Computed values

Within HSE06 with spin–orbit coupling, SrMg$_{2}$BiSb (P3m1) is found to have a Seebeck coefficient at zero doping and T = 600 K of -104 uV/K and a Seebeck coefficient at zero doping and T = 900 K of -105 uV/K.